{"formula": "amorphous Al2O3 with 7.2 OH per nm²", "case": "reaction O-H* + MoCl5 → O-MoCl4* + HCl at a full inhibitor layer of benzenethiol (bound by PhSH + OH* → C6H5S* + H2O; 2.7 per nm²), 1.11 nm² cell, gas at 10 Pa", "xc": "transition-state theory on r²SCAN+rVV10", "remark": "not checked against measurements; from a constrained structure, not a true saddle; one patch of a glass that a learned potential made; the slab has a lower form; with estimated vibrations", "log10 of the frequency factor for reaction of the adsorbed molecule in s⁻¹ at 400 °C": 13.2, "log10 of the rate constant from the adsorbed state in s⁻¹ at 400 °C": 1.4}
{"formula": "amorphous TiO2 with 4.1 OH/nm²", "case": "reaction O-H* + MoO2Cl2 → O-MoO2Cl* + HCl at a full inhibitor layer of aniline (bound by aniline + OH* → C6H6N* + H2O; 2.7 per nm²), less one molecule per cell,, 10 Pa gas pressure, 1.46 nm² cell", "xc": "transition-state theory on r²SCAN+rVV10", "remark": "not checked against measurements; one patch of a glass that a learned potential made; with estimated vibrations", "log10 of the frequency factor for reaction of the adsorbed molecule in s⁻¹ at 400 °C": 13.2, "log10 of the rate constant from the adsorbed state in s⁻¹ at 400 °C": 5.8}
{"formula": "clean Ru(0001) surface", "case": "reaction SiMe3(NHSiMe3) → hmds* + H* (by N-H scission; SiMe3(NHSiMe3) = hexamethyldisilazane), 10 Pa gas pressure, 1.01 nm² cell", "xc": "transition-state theory on r²SCAN+rVV10", "remark": "this method missed its lab check on sticking probabilities; with estimated vibrations", "log10 of the frequency factor for reaction of the adsorbed molecule in s⁻¹ at 250 °C": 10.6, "log10 of the rate constant from the adsorbed state in s⁻¹ at 250 °C": 3.0}
{"formula": "amorphous Si3N4 with 4.3 NH2 and 4.3 NH per nm²", "case": "reaction N-H* + WCl5 → N-WCl4* + HCl at a full inhibitor layer of acetylacetone (enol) (bound by Hacac + NH2* → C5H7O2* + NH3; 3.4 per nm²), 1.16 nm² cell, gas at 10 Pa", "xc": "transition-state theory on r²SCAN+rVV10", "remark": "not checked against measurements; a structure isn't fully relaxed; from a constrained structure, not a true saddle; its edge-sharing tetrahedra may be unusually reactive; one patch of a glass that a learned potential made; other bonds change too; the slab has a lower form; with estimated vibrations", "log10 of the frequency factor for reaction of the adsorbed molecule in s⁻¹ at 400 °C": 13.2, "log10 of the rate constant from the adsorbed state in s⁻¹ at 400 °C": -21.1}
{"formula": "amorphous SiO2 with 4.1 OH/nm²", "case": "reaction O-[C4H12NSi]* + HfCp(OMe)3 → O-Hf(C5H5)(OMe)2* + [C4H12NSi]OMe (HfCp(OMe)3 = (cyclopentadienyl)trimethoxohafnium) at a full inhibitor layer of bis(dimethylamino)dimethylsilane (bound by SiMe2(NMe2)2 + H* → SiC4H12N* + C2H7N; 2.1 per nm²), 10 Pa gas pressure, 1.45 nm² cell", "xc": "transition-state theory on r²SCAN+rVV10", "remark": "not checked against measurements; an unconfirmed saddle; one patch of a glass that a learned potential made; the slab has a lower form; with estimated vibrations", "log10 of the frequency factor for reaction of the adsorbed molecule in s⁻¹ at 250 °C": 8.3, "log10 of the rate constant from the adsorbed state in s⁻¹ at 250 °C": -6.4}
{"formula": "clean W(110) surface", "case": "reaction Mo(NtBu)2(NMe2)2 → Mo(NtBu)(NMe2)2* + NtBu* (Mo(NtBu)2(NMe2)2 = bis(tert-butylimido)bis(dimethylamido)molybdenum) at a full inhibitor layer of pyridine (bound by pyridine → C5H4N* + ½ H2; 4.7 per nm²), less one molecule per cell,, 10 Pa gas pressure, 1.48 nm² cell", "xc": "transition-state theory on r²SCAN+rVV10", "remark": "not checked against measurements; from a constrained structure, not a true saddle; the inhibitors move aside, over an unknown barrier; with estimated vibrations", "log10 of the frequency factor for reaction of the adsorbed molecule in s⁻¹ at 250 °C": 9.2, "log10 of the rate constant from the adsorbed state in s⁻¹ at 250 °C": -39.5}
{"formula": "clean TiN(100)", "case": "reaction HBpin → B(pin)* + H* (HBpin = pinacolborane), 10 Pa gas pressure, 1.16 nm² cell", "xc": "transition-state theory on r²SCAN+rVV10", "remark": "this method missed its lab check on sticking probabilities; with estimated vibrations", "log10 of the frequency factor for reaction of the adsorbed molecule in s⁻¹ at 250 °C": 14.0, "log10 of the rate constant from the adsorbed state in s⁻¹ at 250 °C": 1.0}
{"formula": "amorphous Ta2O5 with 4.7 OH/nm²", "case": "reaction [C4H9S]* + Ru(EtCp)2 → EtCp* + [C4H9S]Ru(EtCp) (Ru(EtCp)2 = bis(ethylcyclopentadienyl)ruthenium) at a full inhibitor layer of butanethiol (bound by BuSH + OH* → C4H9S* + H2O; 3.1 per nm²), 10 Pa gas pressure, 1.27 nm² cell", "xc": "transition-state theory on r²SCAN+rVV10", "remark": "not checked against measurements; from a constrained structure, not a true saddle; one patch of a glass that a learned potential made; the slab has a lower form; with estimated vibrations", "log10 of the frequency factor for reaction of the adsorbed molecule in s⁻¹ at 250 °C": 12.0, "log10 of the rate constant from the adsorbed state in s⁻¹ at 250 °C": -16.9}
{"formula": "NH2/OH/NH-terminated amorphous Si2N2O (1.7, 3.4 and 3.4 groups/nm², respectively)", "case": "reaction N-H* + Ru(tmm)(CO)3 → N-Ru(CO)3(tmm·H)* (Ru(tmm)(CO)3 = tricarbonyl(trimethylenemethane)ruthenium), 10 Pa gas pressure, 1.18 nm² cell", "xc": "transition-state theory on r²SCAN+rVV10", "remark": "this method missed its lab check on sticking probabilities; a lower path may exist; its edge-sharing tetrahedra may be unusually reactive; one patch of a glass that a learned potential made; the slab has a lower form; with estimated vibrations", "log10 of the frequency factor for reaction of the adsorbed molecule in s⁻¹ at 250 °C": 12.5, "log10 of the rate constant from the adsorbed state in s⁻¹ at 250 °C": -0.7}
{"formula": "bare C54 TiSi2(001) surface", "case": "reaction BuPO3H2 → C4H10O3P* + H* (by C-H scission; BuPO3H2 = butylphosphonic acid), 10 Pa gas pressure, 1.57 nm² cell", "xc": "transition-state theory on r²SCAN+rVV10", "remark": "this method missed its lab check on sticking probabilities; other bonds change too; the slab has a lower form; with estimated vibrations", "log10 of the frequency factor for reaction of the adsorbed molecule in s⁻¹ at 250 °C": 13.7, "log10 of the rate constant from the adsorbed state in s⁻¹ at 250 °C": 2.4}
{"formula": "Si(100)-(2×1), with one Cl on each dimer atom", "case": "reaction PH2(tBu) → PH(tBu)* + H* (opening one of the surface's Si-Si bonds; PH2(tBu) = (tert-butyl)phosphine), 1.18 nm² cell, gas at 10 Pa", "xc": "transition-state theory on r²SCAN+rVV10", "remark": "this method missed its lab check on sticking probabilities; with estimated vibrations", "log10 of the frequency factor for reaction of the adsorbed molecule in s⁻¹ at 250 °C": 10.4, "log10 of the rate constant from the adsorbed state in s⁻¹ at 250 °C": -2.8}
{"formula": "bare Pt(111)", "case": "reaction [C4H9S]* + Hf(NMe2)4 → NMe2* + [C4H9S]Hf(NMe2)3 (Hf(NMe2)4 = tetrakis(dimethylamido)hafnium) at a full inhibitor layer of butanethiol (bound by BuSH → C4H9S* + ½ H2; 5.4 per nm²), 1.67 nm² cell, gas at 10 Pa", "xc": "transition-state theory on r²SCAN+rVV10", "remark": "not checked against measurements; a surface atom is drawn up, over an unknown barrier; an inhibitor lifts off the surface, over an unknown barrier; from a constrained structure, not a true saddle; with estimated vibrations", "log10 of the frequency factor for reaction of the adsorbed molecule in s⁻¹ at 250 °C": 9.2, "log10 of the rate constant from the adsorbed state in s⁻¹ at 250 °C": -22.9}
{"formula": "amorphous HfO2 with 6.7 OH/nm²", "case": "reaction HfCl4 → HfCl3* + Cl* at a full inhibitor layer of 3-hexyne (bound by hexyne + H* → C6H11*; 2.5 per nm²), 10 Pa gas pressure, 1.19 nm² cell", "xc": "transition-state theory on r²SCAN+rVV10", "remark": "not checked against measurements; a lower path may exist; from a constrained structure, not a true saddle; includes a rearrangement of the surface; one patch of a glass that a learned potential made; the top may be a constrained point on the way into the layer; with estimated vibrations", "log10 of the frequency factor for reaction of the adsorbed molecule in s⁻¹ at 250 °C": 12.9, "log10 of the rate constant from the adsorbed state in s⁻¹ at 250 °C": -3.0}
{"formula": "clean Mo(110) surface", "case": "reaction Mo(C6H6)2 → C12H11Mo* + H* (by C-H scission) at a full inhibitor layer of acetylacetone (enol) (bound by Hacac → C5H7O2* + ½ H2; 3.3 per nm²), 10 Pa gas pressure, 1.54 nm² cell", "xc": "transition-state theory on r²SCAN+rVV10", "remark": "not checked against measurements; a spectator ligand has slipped on or left its metal; with estimated vibrations", "log10 of the frequency factor for reaction of the adsorbed molecule in s⁻¹ at 250 °C": 11.8, "log10 of the rate constant from the adsorbed state in s⁻¹ at 250 °C": -16.4}
{"formula": "bare Cu(111)", "case": "reaction HfCp(NMe2)3 → Hf(C5H5)(NMe2)2* + NMe2* (HfCp(NMe2)3 = (cyclopentadienyl)tris(dimethylamido)hafnium) at a full inhibitor layer of 1,3-dimethylimidazol-2-ylidene (bound by IMe → C5H7N2* + ½ H2; 3.4 per nm²), 1.48 nm² cell, gas at 10 Pa", "xc": "transition-state theory on r²SCAN+rVV10", "remark": "not checked against measurements; a surface atom is drawn up, over an unknown barrier; from a constrained structure, not a true saddle; with estimated vibrations", "log10 of the frequency factor for reaction of the adsorbed molecule in s⁻¹ at 250 °C": 9.8, "log10 of the rate constant from the adsorbed state in s⁻¹ at 250 °C": -26.1}
{"formula": "Cu2O(100) with 5.6×10¹⁴ cm⁻² bridging OH (copper native oxide model)", "case": "reaction [C4H10O3P]* + Ru(tmm)(CO)3 → [C4H10O3P]Ru(tmm)(CO)2* + CO (Ru(tmm)(CO)3 = tricarbonyl(trimethylenemethane)ruthenium) at a full inhibitor layer of butylphosphonic acid (bound by BuPO3H2 + OH* → PC4H10O3* + H2O; 5.6 per nm²), less one molecule per cell,, 10 Pa gas pressure, 1.43 nm² cell", "xc": "transition-state theory on r²SCAN+rVV10", "remark": "not checked against measurements; from a constrained structure, not a true saddle; other bonds change too; the reference layer relaxed to a lower form; with estimated vibrations", "log10 of the frequency factor for reaction of the adsorbed molecule in s⁻¹ at 250 °C": 12.4, "log10 of the rate constant from the adsorbed state in s⁻¹ at 250 °C": -31.4}
{"formula": "clean Co(0001) surface", "case": "reaction Ru(tmm)(CO)3 → Ru(tmm)(CO)2* + CO* (Ru(tmm)(CO)3 = tricarbonyl(trimethylenemethane)ruthenium) at a full inhibitor layer of 3-hexyne (bound by hexyne → C6H9* + ½ H2; 3.4 per nm²), 10 Pa gas pressure, 1.47 nm² cell", "xc": "transition-state theory on r²SCAN+rVV10", "remark": "not checked against measurements; from a constrained structure, not a true saddle; the top may be a constrained point on the way into the layer; with estimated vibrations", "log10 of the frequency factor for reaction of the adsorbed molecule in s⁻¹ at 250 °C": 11.3, "log10 of the rate constant from the adsorbed state in s⁻¹ at 250 °C": -11.8}